Simulation summary

When Ga₆P₅As (Pmm2, No. 25) (-0.8% biaxial strain in the (100) plane) is calculated with HSE06@PBE, the theoretical electronic band gap is 2.11 eV.
When ScZnTlC₂ (P-4m2, No. 115) is calculated with RPBE, the volume is 18.4 Å3/atom.
We ran DFT-PBE on La₂VMoN₄ (P-6m2, No. 187) (+2% biaxial strain in the (0001) plane) and found that its volume is 12.8 Å3/atom.
When MnFe₂PdNi₈ (P4mm, No. 99) is calculated with DFT-PBEsol, the magnetic moment is 1.21 μ_B/atom.
When ordered TiSi₀.₆₂₅Ge₀.₃₇₅ (Pm, No. 6) (+2% biaxial strain in the (001) plane, other dimensions held) is calculated with DFT-PBE, the DOS near EF (about ±0.4 eV) is 0.613 states/eV per atom.
We ran SevenNet-l3i5+D3(BJ) (machine-learned potential) on KLiSbNbO6 (R3) and found that its formation energy is -2.05 eV per atom.
When TaVN₂ (P-6, No. 174) is calculated with RPBE (remark: doubtful: it includes the strain energy of another functional's geometry), the formation energy is -0.88 eV per atom.
We ran EAM (force field) on FeCoPd2 (Fm-3m) and found that its volume is 13.1 Å3/atom.
We ran DFT (LDA) on GeSi3C3Sn (Pm) (at 7.5 GPa) and found that its volume is 13.0 Å3/atom.
When Hf₅Al₂C₃ (R-3m, No. 166) (at 8 GPa) is calculated with DFT-PBE, the volume is 15.2 Å3/atom.
When fluorite-type scandium(II) hydride (Fm-3m, No. 225) (+3% biaxial strain in the (001) plane) is calculated with DFT-PBEsol, the min. optical phonon freq. at Γ (imag. as negative) is 968.9 cm^-1.
When Y₆TaNbO₁₄ (C2/m, No. 12) (-0.75% biaxial strain in the (010) plane) is calculated with SevenNet-l3i5+D3(BJ) (machine-learned potential), the volume is 13.2 Å3/atom.
When CoAl₃ (P4/mmm, No. 123) (+1.6% biaxial strain in the (001) plane) is calculated with DFT (r2SCAN), the theoretical electronic band gap is 0.00 eV.
When monoclinic WO3 (P21/c) is calculated with DFT-PBEsol (remark: doubtful), the orientationally averaged effective hole mass (harmonic average) is 1.854 m0.
When HfSnO₄ (Cmmm, No. 65) (-0.5% uniaxial strain along [010]) is calculated with PET-MAD-S 1.6 (machine-learned potential), the min. optical phonon freq. at Γ (imag. as negative) is 118.7 cm^-1.
When Rb4ZrSe4 (P-43m) (on the lattice of Rb4TiSe4) is calculated with hybrid DFT (HSE06), the theoretical direct band gap is 3.766 eV.